Computed values

formula & symmetry & theory & result \\
\hline
Sc2GeO5 & No. 15 & r²SCAN & mean Bader charge (Sc) 2.13 e; mean Bader charge (Ge) 2.49 e; mean Bader charge (O) -1.35 e \\
RbMg4Bi2Sb & P4/mmm & r²SCAN+rVV10 & mean Bader charge (Rb) 0.79 e; mean Bader charge (Mg) 1.52 e; mean Bader charge (Bi) -2.15 e; mean Bader charge (Sb) -2.55 e \\
TlInAl2Br8 & No. 148 & r²SCAN+rVV10 & mean Bader charge (Tl) 0.78 e; mean Bader charge (In) 0.78 e; mean Bader charge (Al) 2.36 e; mean Bader charge (Br) -0.79 e \\
RuBiSb & No. 14 & r²SCAN & mean Bader charge (Ru) -0.38 e; mean Bader charge (Bi) 0.24 e; mean Bader charge (Sb) 0.14 e \\
ordered CuTe0.25Se0.5S0.25 & No. 82 & r²SCAN & mean Bader charge (Cu) 0.46 e; mean Bader charge (Te) -0.07 e; mean Bader charge (Se) -0.52 e; mean Bader charge (S) -0.74 e \\
Y2MgMnC & P4/mmm & r²SCAN & mean Bader charge (Y) 1.44 e; mean Bader charge (Mg) -0.56 e; mean Bader charge (Mn) -0.27 e; mean Bader charge (C) -2.05 e \\
FeAuZn & No. 129 & r²SCAN & mean Bader charge (Fe) 0.10 e; mean Bader charge (Au) -0.40 e; mean Bader charge (Zn) 0.30 e \\
Sr2CuPdO4 & No. 123 & r²SCAN+U & mean Bader charge (Sr) 1.59 e; mean Bader charge (Cu) 1.07 e; mean Bader charge (Pd) 0.74 e; mean Bader charge (O) -1.24 e \\
La5Ga2Sn5 & No. 12 & r²SCAN & mean Bader charge (La) 1.37 e; mean Bader charge (Ga) -0.66 e; mean Bader charge (Sn) -1.11 e \\
Mg4PtCu & No. 97 & r²SCAN & mean Bader charge (Mg) 1.35 e; mean Bader charge (Pt) -3.56 e; mean Bader charge (Cu) -1.83 e \\
Ba2CePaP4 & No. 10 & r²SCAN+rVV10 & mean Bader charge (Ba) 1.31 e; mean Bader charge (Ce) 1.70 e; mean Bader charge (Pa) 2.01 e; mean Bader charge (P) -1.58 e \\
BaCuSn3 & No. 107 & r²SCAN & mean Bader charge (Ba) 1.26 e; mean Bader charge (Cu) -0.34 e; mean Bader charge (Sn) -0.31 e \\